Computed values

formula & symmetry & theory & remark & result \\
\hline
C17H15BrN2O2 & P-1 & r²SCAN+rVV10 & - & V/N 10 Å3/atom \\
monoclinic C$_{12}$H$_{8}$CoN$_{10}$ & C2/m & r²SCAN+rVV10 shifted to the HSE06 gap & - & direct absorption edge (α = 1 μm⁻¹) 3.72 eV; calculated blueshift of the absorption onset from the bandgap 0.67 eV; direct absorption edge (α = 10 μm⁻¹) 3.83 eV; linear absorption coefficient (direct transitions, 589 nm) 0.00 per μm; ideal solar cell efficiency η (thickness L = 0.5 μm, direct absorption) 1.1 % \\
monoclinic C$_{10}$H$_{10}$FN$_{2}$O$_{2}$V & C2/c & r²SCAN+rVV10 & - & V/N 10 Å3/atom \\
monoclinic ordered WSe$_{0.5}$S$_{1.5}$ & Pm & HSE & - & calculated band gap 1.5 eV \\
cubic YNi$_{2}$ & Fd-3m & r²SCAN & - & reflectance at 450 nm 52 %; reflectance at 550 nm 64 %; reflectance at 633 nm 64 %; reflectance at 650 nm 63 % \\
Sn3TeSeS & No. 11 & HSE & - & calculated minimum direct band gap 1.05 eV; calculated band gap including spin-orbit coupling 0.53 eV; calculated direct band gap with SOC 0.99 eV \\
orthorhombic LiTlThS$_{3}$ & Cmcm & r²SCAN+rVV10 & - & conduction-band effective mass 1.30 m_0 \\
monoclinic C$_{16}$H$_{16}$CuN$_{2}$S$_{4}$ & P2$_{1}$/c & r²SCAN+rVV10 & - & E$_{f}$ 0.0 eV atom⁻¹ \\
monoclinic ordered Ag$_{2}$Ga$_{2.5}$Al$_{0.5}$ & P2/m & r²SCAN & - & Al 3p orbital occupancy per atom 1.9; Al 3p-band center vs. E$_{F}$ (occupied states) -5.14 eV \\
KMgPuBr6 & P-31c & r²SCAN+rVV10 & - & energy separation to the next valence band of the same spin 0.00 eV; ΔE to VB top of opposite spin 1.77 eV \\
cubic NbCo$_{4}$Ga & F-43m & r²SCAN & - & Fermi-level DOS projected onto Nb 4d orbitals (per eV per Nb atom) 0.36; Fermi-level DOS projected onto Co 3d orbitals (per eV per Co atom) 1.15; Fermi-level DOS projected onto Ga 4s orbitals (per eV per Ga atom) 0.016; Fermi-level DOS projected onto Ga 4p orbitals (per eV per Ga atom) 0.13 \\
monoclinic InCrF$_{4}$ & C2/c & r²SCAN+U shifted to the HSE06 gap & - & calculated blueshift of the absorption onset from the bandgap 0.56 eV; direct absorption edge (α = 10 μm⁻¹) 3.41 eV; linear absorption coefficient (direct transitions, 589 nm) 0.52 per μm; ideal solar cell efficiency η (thickness L = 0.5 μm, direct absorption) 13.0 % \\
hexagonal Hf$_{2}$Co$_{3}$Si & P6$_{3}$/mmc & r²SCAN & - & NN Co–Si separation 2.37 Å; NN Hf–Co separation 2.73 Å \\
tetragonal Ca$_{2}$Pt$_{3}$AuSi$_{4}$ & P-4m2 & r²SCAN & - & imaginary dielectric function ε$_{2}$ (interband only) at 0.5 eV 65; imaginary dielectric function ε$_{2}$ (interband only) at 0.75 eV 54; imaginary dielectric function ε$_{2}$ (interband only) at 1 eV 42; imaginary dielectric function ε$_{2}$ (interband only) at 1.25 eV 25; imaginary dielectric function ε$_{2}$ (interband only) at 1.5 eV 20; imaginary dielectric function ε$_{2}$ (interband only) at 2 eV 11 \\
In5Te & Cmmm & r²SCAN & - & 400–700 nm absorption cross section per volume of a sphere in water in the small-particle limit 8.6 μm²/μm³; 700–1350 nm absorption cross section per volume of a sphere in water in the small-particle limit 2.1 μm²/μm³ \\
Zr4CoGa & P4/mcc & r²SCAN & - & E$_{f}$ -0.3 eV atom⁻¹ \\
rock-salt LaSe & - & r²SCAN+rVV10 & - & avg. Bader charge (La) 1.54 e; avg. Bader charge (Se) -1.54 e \\
orthorhombic NH$_{4}$CH$_{2}$O$_{2}$N & Ibam & r²SCAN+rVV10 & elastically unstable & C$_{44}$ 2.2 GPa; C$_{55}$ -1.0 GPa; C$_{66}$ 27.1 GPa \\
monoclinic Ag$_{2}$PbOsCl$_{8}$ & P2/m & r²SCAN+rVV10 & - & average Bader volume per Ag atom 19.5 Å^3; average Bader volume per Pb atom 23.8 Å^3; average Bader volume per Os atom 13.8 Å^3; average Bader volume per Cl atom 26.9 Å^3 \\
PbZr(BO3)2 & R-3c & r²SCAN & - & electric field gradient (EFG) V$_{zz}$ at boron nuclei 2.71 ×10²¹ V/m²; EFG asymmetry parameter η at the B site 0.00; magnitude of the B quadrupole coupling constant 2.66 MHz; B NQR frequency ν$_{NQR}$ (highest line) 1.33 MHz; electric field gradient (EFG) V$_{zz}$ at oxygen nuclei -5.10 ×10²¹ V/m²; EFG asymmetry parameter η at the O site 0.96 \\
hexagonal Ca$_{2}$NiZn$_{2}$P$_{3}$ & P6$_{3}$/mmc & r²SCAN & - & avg. Bader charge (Ca) 1.43 e; avg. Bader charge (Ni) -0.22 e; avg. Bader charge (Zn) 0.63 e; avg. Bader charge (P) -1.30 e \\
orthorhombic Ti$_{3}$Zn$_{2}$Ga$_{2}$ & Cmmm & r²SCAN & - & crystal density 6.45 g/cm³ \\
rhombohedral Ca$_{2}$RuAl$_{3}$ & R-3m & r²SCAN & - & electric field gradient (EFG) V$_{zz}$ at calcium nuclei 1.71 ×10²¹ V/m²; EFG asymmetry parameter η at the Ca site 0.00; magnitude of the Ca quadrupole coupling constant 1.69 MHz; Ca NQR frequency ν$_{NQR}$ (highest line) 0.362 MHz; electric field gradient (EFG) V$_{zz}$ at ruthenium nuclei 0.47 ×10²¹ V/m²; EFG asymmetry parameter η at the Ru site 0.00 \\
K6OSe2 & P-3m1 & r²SCAN+rVV10 & - & E$_{f}$ -1.3 eV atom⁻¹ \\